Calculated properties

Crystal & Space group & System & Functional & Remark & Result & experiment \\
\hline
chalcopyrite AgAlSe2 & I-42d & - & DFT (PBEsol) & - & lowest optical phonon frequency at Γ (imaginary shown as negative) 24.99 1/cm & - \\
Ni₂Nb & I4/mmm, #139 & - & BLYP & - & lowest optical phonon frequency at Γ (imaginary shown as negative) 127.9 1/cm & - \\
VTaGe4 & C2/m & at 10 GPa & r2SCAN meta-GGA & - & lowest optical phonon frequency at Γ (imaginary shown as negative) 147.5 1/cm & - \\
NiAs-type PtSn & P63/mmc & +1.6% biaxial strain in the (11-20) plane & PET-OMAD-S (machine-learned potential) & - & lowest optical phonon frequency at Γ (imaginary shown as negative) 76.53 1/cm & - \\
Pd₃CaSr₂Si₆ & C2/m, #12 & - & r2SCAN meta-GGA & - & lowest optical phonon frequency at Γ (imaginary shown as negative) 69.19 1/cm & - \\
Mg₂C₃ & C2/m, #12 & uniaxial [001] strain of +3.6% & DFT (PBEsol) & - & lowest optical phonon frequency at Γ (imaginary shown as negative) 228.0 1/cm & - \\
Sr4GeSeI2 & P2/m & on the lattice of Sr4GeTeI2 & r2SCAN meta-GGA & - & lowest optical phonon frequency at Γ (imaginary shown as negative) 36.49 1/cm & - \\
BeZn3Te4 & P-43m & +1.5% biaxial strain in the (111) plane, other dimensions held & DFT (PBEsol) & - & lowest optical phonon frequency at Γ (imaginary shown as negative) 61.30 1/cm; orientationally averaged electronic relative permittivity εr,∞ 8.659; mean long-wavelength refractive index 2.943; optical birefringence (extraordinary minus ordinary) -0.018 & - \\
CdPt₃ & Pm3̄m, #221 & - & rev-vdW-DF2 & doubtful: differences from other cells or methods may come from unequal k-meshes, smearings or other settings & lowest optical phonon frequency at Γ (imaginary shown as negative) 109.6 1/cm & - \\
Hg₅Cd₂Te₇ & R3m, #160 & - & MACE-MPA-0 (machine-learned potential) & - & lowest optical phonon frequency at Γ (imaginary shown as negative) 13.71 1/cm & - \\
HgCu4 & I4/m & - & HSE06 hybrid DFT & - & lowest optical phonon frequency at Γ (imaginary shown as negative) 99.03 1/cm & - \\
Zn₂GeO₄ & I4̄2m, #121 & using the Zn₂SiO₄ cell parameters & r2SCAN meta-GGA & - & lowest optical phonon frequency at Γ (imaginary shown as negative) 140.2 1/cm; orientationally averaged electronic relative permittivity εr,∞ 3.382; mean long-wavelength refractive index 1.839; optical birefringence (extraordinary minus ordinary) -0.002 & unstrained Zn2GeO4 (hexagonal, R-3): refractive index 1.769 (at 589 nm, in the basal plane) \\
RbLuO2 & P63/mmc & - & r2SCAN meta-GGA & - & lowest optical phonon frequency at Γ (imaginary shown as negative) 40.35 1/cm; orientationally averaged electronic relative permittivity εr,∞ 3.558; mean long-wavelength refractive index 1.886; optical birefringence (extraordinary minus ordinary) -0.094 & - \\
Ti3Ir2ZnGaAl2 & Amm2 & - & SevenNet-l3i5 (machine-learned potential) & - & lowest optical phonon frequency at Γ (imaginary shown as negative) 64.70 1/cm & - \\
GaRbTe₂ & I4/mcm, #140 & - & HSE06 hybrid DFT & - & lowest optical phonon frequency at Γ (imaginary shown as negative) 47.85 1/cm & - \\
MnP-type PtSi & - & [010]–[100] shear strain: +4.5% & r2SCAN meta-GGA & - & lowest optical phonon frequency at Γ (imaginary shown as negative) -25.43 1/cm & - \\